Computed values

wurtzite GaN (space group P63mc), Mn on Ga's site next to a vacancy of Ga, net spin 3 μB at charge -2 and 4 μB at charge -3 by HSE06 hybrid DFT (remark: such values missed their lab check) => emission FWHM at 0 K for hole capture in charge state -3 0.39 eV
AlN (aluminium nitride), C incorporated on the N sublattice, total magnetization (μB): 1 for q = +4, 0 for q = +3 by DD-r²SCAN (remark: it has rearranged away from the named sites; one charge is never the lowest (negative U); a lower electronic state was found; an unsure charge correction; such values missed their lab check) => PL FWHM (0 K, electron capture, initial charge +4) 0.57 eV
rutile TiO2 (space group P42/mnm), Ag on Ti's site, net spin 1 μB at charge -2 and 0 μB at charge -3 by DD-r²SCAN (remark: depends on the cell's size; the host also self-traps holes; such values missed their lab check) => emission FWHM at 0 K for hole capture in charge state -3 0.45 eV
beta-Si3N4 (space group P63/m), interstitial Ti, net spin 1 μB at charge -1 and 0 μB at charge -2 by HISS (remark: one charge is never the lowest (negative U); a lower electronic state was found; such values missed their lab check) => emission FWHM at 0 K for hole capture in charge state -2 0.59 eV
m-zirconium(IV) oxide, Rh incorporated on the Zr sublattice, total magnetization (μB): 1 for q = 0, 0 for q = -1 by r2SCAN meta-GGA (remark: the host also self-traps holes; such values missed their lab check) => emission FWHM at 0 K for hole capture in charge state -1 0.46 eV
alpha-quartz silicon(IV) oxide (space group #154), Ag interstitial, total magnetization (μB): 1 for q = +2, 0 for q = +1 by HSE06 hybrid DFT (remark: such values missed their lab check) => PL FWHM (0 K, electron capture, initial charge +2) 0.62 eV
4H-carborundum, W interstitial, total magnetization (μB): 0 for q = +4, 1 for q = +3 by HSE06 hybrid DFT (remark: an unsure charge correction; such values missed their lab check) => PL FWHM (0 K, electron capture, initial charge +4) 0.37 eV
monoclinic hafnium(IV) oxide (space group #14), Os incorporated on the Hf sublattice, total magnetization (μB): 1 for q = +3, 2 for q = +2 by HSE06 hybrid DFT (remark: such values missed their lab check) => PL FWHM (0 K, electron capture, initial charge +3) 0.50 eV